First-principles data

TiZnPb2 (P4/mmm); DFT-r2SCAN; elastic constant C33: 125.0 GPa; elastic constant C44: 13.72 GPa; Poisson's ratio (Voigt–Reuss–Hill average): 0.383; longitudinal sound speed in the polycrystalline material: 3.059 km s⁻¹; polycrystalline shear wave velocity: 1.331 km s⁻¹; Debye temperature from elastic constants: 159.9 K
Ru4Ni5 (I4/mmm); DFT-HSE06; elastic constant C33: 413.9 GPa; elastic constant C44: 142.5 GPa; Poisson's ratio (Voigt–Reuss–Hill average): 0.315; longitudinal sound speed in the polycrystalline material: 6.172 km s⁻¹; polycrystalline shear wave velocity: 3.211 km s⁻¹; Debye temperature from elastic constants: 469.9 K
In4GaP4As (I-4m2); DFT-PBEsol; elastic constant C33: 97.23 GPa; elastic constant C44: 43.47 GPa; Poisson's ratio (Voigt–Reuss–Hill average): 0.286; Vickers hardness (empirical model): 5.057 GPa; longitudinal sound speed in the polycrystalline material: 4.787 km s⁻¹; polycrystalline shear wave velocity: 2.621 km s⁻¹
RuO4 (I-42m); HSE06+D3; elastic constant C33: 16.29 GPa; elastic constant C44: 6.99 GPa; Poisson's ratio (Voigt–Reuss–Hill average): 0.236
NiAs-type barium monoxide; DFT-r2SCAN; elastic constant C33: 171.7 GPa; elastic constant C44: 24.08 GPa; Poisson's ratio (Voigt–Reuss–Hill average): 0.325; longitudinal sound speed in the polycrystalline material: 4.309 km s⁻¹; polycrystalline shear wave velocity: 2.195 km s⁻¹; Debye temperature from elastic constants: 267.4 K; vs experiment: BaO (rock salt, Fm-3m): Poisson's ratio = 0.282 (280 K, adiabatic, Hill average of single-crystal constants, ultrasonic pulse), longitudinal speed of sound = 4.523 km/s (298 K, adiabatic, Hill average of single-crystal constants, ultrasonic pulse), transverse speed of sound = 2.476 km/s (296 K, adiabatic, Hill average of single-crystal constants, ultrasonic pulse), Debye temperature = 290.9 K (298 K, from elastic constants, Hill average of single-crystal elastic constants, ultrasonic pulse)
hcp krypton, pressure: 1.5 GPa; rVV10; elastic constant C33: 26.97 GPa; elastic constant C44: 5.18 GPa; Poisson's ratio (Voigt–Reuss–Hill average): 0.318
Ge₃Si₃N₈ (P6̄); DFT-r2SCAN; elastic constant C33: 499.1 GPa; elastic constant C44: 89.80 GPa; Poisson's ratio (Voigt–Reuss–Hill average): 0.292; Vickers hardness (empirical model): 16.18 GPa; longitudinal sound speed in the polycrystalline material: 9.169 km s⁻¹; polycrystalline shear wave velocity: 4.970 km s⁻¹
Zr₈Sc (P6/mmm); DFT-PBEsol; elastic constant C33: 208.7 GPa; elastic constant C44: 38.56 GPa; Poisson's ratio (Voigt–Reuss–Hill average): 0.272; longitudinal sound speed in the polycrystalline material: 5.085 km s⁻¹; polycrystalline shear wave velocity: 2.846 km s⁻¹; Debye temperature from elastic constants: 335.7 K
AlW₅N₆ (P3m1); DFT-PBEsol; elastic constant C33: 649.7 GPa; elastic constant C44: 60.67 GPa; Poisson's ratio (Voigt–Reuss–Hill average): 0.376; longitudinal sound speed in the polycrystalline material: 5.673 km s⁻¹; polycrystalline shear wave velocity: 2.533 km s⁻¹; Debye temperature from elastic constants: 378.3 K
ZnCo₂Sc₃ (P4/mmm); DFT-r2SCAN (remark: not the ground state; doubtful); elastic constant C33: 158.0 GPa; elastic constant C44: 63.21 GPa; Poisson's ratio (Voigt–Reuss–Hill average): 0.280; longitudinal sound speed in the polycrystalline material: 5.786 km s⁻¹; polycrystalline shear wave velocity: 3.198 km s⁻¹; Debye temperature from elastic constants: 420.1 K
LuTlTe₂ (P6₃/mmc), lattice parameters set to CsLuTe₂ values; DFT-r2SCAN; elastic constant C33: 35.73 GPa; elastic constant C44: 6.62 GPa; Poisson's ratio (Voigt–Reuss–Hill average): 0.228; longitudinal sound speed in the polycrystalline material: 2.208 km s⁻¹; polycrystalline shear wave velocity: 1.312 km s⁻¹; Debye temperature from elastic constants: 128.3 K
ZrSi₂ (zirconium disilicide) (P6₄22), lattice parameters set to TaSi₂ values; DFT-r2SCAN; elastic constant C33: 581.3 GPa; elastic constant C44: 95.69 GPa; Poisson's ratio (Voigt–Reuss–Hill average): 0.262; longitudinal sound speed in the polycrystalline material: 8.491 km s⁻¹; polycrystalline shear wave velocity: 4.824 km s⁻¹; Debye temperature from elastic constants: 655.8 K; vs experiment: unstrained ZrSi2 (Cmcm): Poisson's ratio = 0.22, Debye temperature = 678 K
β-cristobalite-type germanium oxide (I4̄2d); DFT (LDA); elastic constant C33: 43.45 GPa; elastic constant C44: 14.88 GPa; Poisson's ratio (Voigt–Reuss–Hill average): 0.259; longitudinal sound speed in the polycrystalline material: 3.514 km s⁻¹; polycrystalline shear wave velocity: 2.005 km s⁻¹; Debye temperature from elastic constants: 266.3 K; vs experiment: GeO2 (amorphous): longitudinal speed of sound = 3.61 km/s (290 K); GeO2 (amorphous, vitreous): Poisson's ratio = 0.19 (77 K); GeO2 (rutile, P42/mnm): transverse speed of sound = 4.9 km/s (298 K); GeO2 (tetragonal, P42/mnm): Debye temperature = 870 K
Al₃Ir₂Nb (P4/mmm); DFT-r2SCAN; elastic constant C33: 282.9 GPa; elastic constant C44: 141.1 GPa; Poisson's ratio (Voigt–Reuss–Hill average): 0.261; longitudinal sound speed in the polycrystalline material: 5.831 km s⁻¹; polycrystalline shear wave velocity: 3.318 km s⁻¹; Debye temperature from elastic constants: 450.4 K
GaNbTiC (P6̄m2); DFT-HSE06; elastic constant C33: 296.1 GPa; elastic constant C44: 133.7 GPa; Poisson's ratio (Voigt–Reuss–Hill average): 0.223; longitudinal sound speed in the polycrystalline material: 7.131 km s⁻¹; polycrystalline shear wave velocity: 4.258 km s⁻¹; Debye temperature from elastic constants: 584.8 K
Cu₄SrSb₄ (I4/m); DFT-PBEsol; elastic constant C33: 110.8 GPa; elastic constant C44: 12.86 GPa; Poisson's ratio (Voigt–Reuss–Hill average): 0.363; longitudinal sound speed in the polycrystalline material: 3.349 km s⁻¹; polycrystalline shear wave velocity: 1.555 km s⁻¹; Debye temperature from elastic constants: 187.6 K
Pd₈PtMg₃ (R3̄m); DFT-PBEsol; elastic constant C33: 253.5 GPa; elastic constant C44: 21.28 GPa; Poisson's ratio (Voigt–Reuss–Hill average): 0.377; longitudinal sound speed in the polycrystalline material: 4.623 km s⁻¹; polycrystalline shear wave velocity: 2.055 km s⁻¹; Debye temperature from elastic constants: 270.2 K
Al₃RhMg₂ (R3̄m), pressure: 10 GPa; DFT-HSE06; elastic constant C33: 302.3 GPa; elastic constant C44: 88.96 GPa; Poisson's ratio (Voigt–Reuss–Hill average): 0.244; longitudinal sound speed in the polycrystalline material: 7.762 km s⁻¹; polycrystalline shear wave velocity: 4.516 km s⁻¹; Debye temperature from elastic constants: 600.8 K
IrRu₂O₆ (P3̄m1); DFT-r2SCAN; elastic constant C33: 469.0 GPa; elastic constant C44: 152.6 GPa; Poisson's ratio (Voigt–Reuss–Hill average): 0.381; longitudinal sound speed in the polycrystalline material: 6.646 km s⁻¹; polycrystalline shear wave velocity: 2.910 km s⁻¹; Debye temperature from elastic constants: 462.9 K
V2Mn3Au (P63/mmc); DFT-r2SCAN; elastic constant C33: 360.8 GPa; elastic constant C44: 75.48 GPa; Poisson's ratio (Voigt–Reuss–Hill average): 0.334; longitudinal sound speed in the polycrystalline material: 5.992 km s⁻¹; polycrystalline shear wave velocity: 2.994 km s⁻¹; Debye temperature from elastic constants: 428.0 K
LuCoGe3 (I4mm); DFT-PBEsol; elastic constant C33: 179.6 GPa; elastic constant C44: 36.09 GPa; Poisson's ratio (Voigt–Reuss–Hill average): 0.327; longitudinal sound speed in the polycrystalline material: 4.378 km s⁻¹; polycrystalline shear wave velocity: 2.221 km s⁻¹; Debye temperature from elastic constants: 289.2 K
LaY4 (R-3m); DFT-PBEsol; elastic constant C33: 81.20 GPa; elastic constant C44: 22.15 GPa; Poisson's ratio (Voigt–Reuss–Hill average): 0.244; longitudinal sound speed in the polycrystalline material: 3.703 km s⁻¹; polycrystalline shear wave velocity: 2.153 km s⁻¹; Debye temperature from elastic constants: 225.3 K
Al₅Co₂Ta (I4/mmm), pressure: 6 GPa; DFT-PBEsol; elastic constant C33: 290.2 GPa; elastic constant C44: 132.2 GPa; Poisson's ratio (Voigt–Reuss–Hill average): 0.226; longitudinal sound speed in the polycrystalline material: 7.041 km s⁻¹; polycrystalline shear wave velocity: 4.188 km s⁻¹; Debye temperature from elastic constants: 587.3 K
NbW₂S₅Te (P3m1); GFN1-xTB (tight binding); elastic constant C33: 122.4 GPa; elastic constant C44: 6.91 GPa; Poisson's ratio (Voigt–Reuss–Hill average): 0.313
Ca2Ir4ZnSi3 (P-4m2), on the lattice of Ca2Ir4ZnGe3; DFT-r2SCAN; elastic constant C33: 180.2 GPa; elastic constant C44: 47.12 GPa; Poisson's ratio (Voigt–Reuss–Hill average): 0.313; longitudinal sound speed in the polycrystalline material: 4.572 km s⁻¹; polycrystalline shear wave velocity: 2.385 km s⁻¹; Debye temperature from elastic constants: 304.1 K
Pt₃Se₂ (R32); DFT-HSE06; elastic constant C33: 229.3 GPa; elastic constant C44: 19.20 GPa; Poisson's ratio (Voigt–Reuss–Hill average): 0.386; longitudinal sound speed in the polycrystalline material: 3.600 km s⁻¹; polycrystalline shear wave velocity: 1.552 km s⁻¹; Debye temperature from elastic constants: 196.9 K
NaZnF₃ (sodium trifluorozincate) (R3c); DFT (LDA); elastic constant C33: 107.4 GPa; elastic constant C44: 33.81 GPa; Poisson's ratio (Voigt–Reuss–Hill average): 0.356; longitudinal sound speed in the polycrystalline material: 5.670 km s⁻¹; polycrystalline shear wave velocity: 2.682 km s⁻¹; Debye temperature from elastic constants: 400.2 K
RhAuS₂ (P6₃/mmc); DFT-r2SCAN; elastic constant C33: 330.3 GPa; elastic constant C44: 18.95 GPa; Poisson's ratio (Voigt–Reuss–Hill average): 0.360; longitudinal sound speed in the polycrystalline material: 4.543 km s⁻¹; polycrystalline shear wave velocity: 2.126 km s⁻¹; Debye temperature from elastic constants: 267.2 K
Al₃Lu₉SO₂ (P3̄m1); DFT-PBEsol; elastic constant C33: 134.0 GPa; elastic constant C44: 53.07 GPa; Poisson's ratio (Voigt–Reuss–Hill average): 0.290; longitudinal sound speed in the polycrystalline material: 3.983 km s⁻¹; polycrystalline shear wave velocity: 2.165 km s⁻¹; Debye temperature from elastic constants: 263.6 K
HfSn₂O₄ (P4₂/mbc); DFT-HSE06; elastic constant C33: 181.7 GPa; elastic constant C44: 25.91 GPa; Poisson's ratio (Voigt–Reuss–Hill average): 0.341
BaCa3S4 (P4/mmm); DFT-PBEsol; elastic constant C33: 125.8 GPa; elastic constant C44: 26.30 GPa; Poisson's ratio (Voigt–Reuss–Hill average): 0.244; longitudinal sound speed in the polycrystalline material: 5.635 km s⁻¹; polycrystalline shear wave velocity: 3.281 km s⁻¹; Debye temperature from elastic constants: 369.7 K
Al₂Cd₃Sr (P6/mmm), lattice parameters set to SrAg₃Al₂ values; DFT-HSE06; elastic constant C33: 169.4 GPa; elastic constant C44: 35.14 GPa; Poisson's ratio (Voigt–Reuss–Hill average): 0.288; longitudinal sound speed in the polycrystalline material: 4.639 km s⁻¹; polycrystalline shear wave velocity: 2.533 km s⁻¹; Debye temperature from elastic constants: 304.7 K